DFT results

When the reaction O-H* + Si(nPr)(OMe)3 → O-Si(nPr)(OMe)2* + MeOH (Si(nPr)(OMe)3 = trimethoxy(propyl)silane) on amorphous Ta2O5 with 4.7×10¹⁴ OH/cm² (1.27 nm² periodic slab model) is calculated with ωB97M-V//r²SCAN+rVV10 (remark: not checked against measurements; one patch of a glass that a learned potential made; other bonds change too; the slab has a lower form), the energy change of reaction from isolated reactants to adsorbed products is -1.91 eV, the overall energy change of reaction from isolated reactants to isolated products is -1.14 eV and the desorption energy E_des of the gas-phase product is 0.77 eV.
We ran r²SCAN+rVV10//rev-vdW-DF2 on the dissociation step *CHC → *CH + *C on the (111) facet of Cu (remark: not checked against measurements) and found that its reaction energy with each species adsorbed separately is 2.47 eV.
When the elementary step Al(CH3)2* + ScBr3* → Al(CH3)2Br* + ScBr2* on Al/Sc-terminated Al3Sc(111) is calculated with optB88-vdW//rev-vdW-DF2 (remark: this method puts whole depositions too far uphill), the reaction energy with each species adsorbed separately is 0.90 eV.
When the reaction Hf-O + H2O → Hf-OH + H-O of one molecule with one Hf-O bond in a-Hf2Si2O5N2 (local geometry of one bond selected for a low transition state: length 2.21 Å, Hf–O–Hf angles involving it 99° and 137°, 6 O nearest neighbours at the attacked Hf, 3 Hf at the leaving O) is calculated with r²SCAN on r²SCAN+rVV10 geometries (remark: the same calculation in r2SCAN+rVV10 missed its lab check on reaction energies; a learned potential made the glass; other bonds change too; the search is unsure in glasses with a metal; the attacked bond doesn't fully break), the net reaction energy E_rxn (reference: molecule in vacuum and empty glass matrix, negative values favorable) is -1.60 eV.
We ran optB88-vdW//rev-vdW-DF2 on the reaction Ti(CH3CH(CH2)CH3)I3* → Ti(CH3C(CH2)CH3)I3* + H* on Al-terminated Al3Ti(110) (remark: this method puts whole depositions too far uphill) and found that its reaction energy with each species adsorbed separately is 0.45 eV.
We ran rev-vdW-DF2 on r²SCAN+rVV10 geometries on the reaction Si-O + HCl → Si-Cl + H-O of one molecule with one Si-O bond in phosphorus-doped oxide (PSG) with 1 P per 8 Si (Si32P4O74 cell) (for one 1.63 Å Si–O bond chosen for its low-energy transition state, attacked Si coordinated by 4 O, leaving O by 2 Si, Si–O–Si angle 127°) (remark: the same calculation in r2SCAN+rVV10 missed its lab check on reaction energies; the glass is a bond-switching model) and found that its net reaction energy E_rxn (reference: molecule in vacuum and empty glass matrix, negative values favorable) is 0.31 eV.
We ran RPBE//rev-vdW-DF2 on the reaction CH3* → CH2* + H* on Al/Ni-terminated NiAl(110) (remark: not checked against measurements) and found that its reaction energy with each species adsorbed separately is 0.53 eV.
We ran rev-vdW-DF2//r²SCAN+rVV10 on the reaction Ga (second layer) + Si (top layer) → Ga (top layer) + Si (second layer) (direct exchange between the top two layers; the two bonded atoms swap places directly, with no adatom or vacancy to help) on clean Si(001)-(2×1) surface, ε_xx = ε_yy = −3.0% (2.22 nm² simulation cell) (remark: not checked against measurements) and found that its E_rxn is -0.70 eV and its reaction energy into the product at the optimal site identified is -0.62 eV.
We ran optB88-vdW//rev-vdW-DF2 on the reaction CH3NCH* → CH3N* + CH* on Si-terminated ZrSi2(021) (axes c < a < b) (remark: not checked against measurements) and found that its reaction energy with each species adsorbed separately is -1.05 eV.
When the ligand transfer O* + SF4 → O-SF3* + F*, which hands F to a top Si atom (originally bonded to 4 O) on amorphous SiO2 with 1.4 free OH per nm² (in-plane supercell area: 1.45 nm2) is calculated with HSE06-D3(BJ)//r²SCAN+rVV10 (remark: not checked against measurements; one patch of a glass that a learned potential made; other bonds change too; the site is in a strained three-membered ring; the surface is metastable, as it has a lower form), the reaction energy ΔE_r from the isolated reactants to the product is -1.75 eV.
When the reaction AlClF* → AlCl* + F* on Al/Rh-terminated RhAl(110) is calculated with rev-vdW-DF2 (remark: this method puts whole depositions too far uphill), the reaction energy with each species adsorbed separately is 0.66 eV.
We ran PBE0-D3(BJ) on r²SCAN+rVV10 geometries on the reaction B-O + NH3 → B-NH2 + H-O of one molecule with one B-O bond in BPSG (Si28B6P4O75 model, Si:B:P = 14:3:2) (single site picked for low TS energy, d(B–O) = 1.37 Å, attacked B coordination 3 O, leaving O coordination 1 B + 1 Si, ∠B–O–Si = 144°) (remark: the same calculation in r2SCAN+rVV10 missed its lab check on reaction energies; the glass is a bond-switching model) and found that its net reaction energy E_rxn (reference: molecule in vacuum and empty glass matrix, negative values favorable) is 0.33 eV.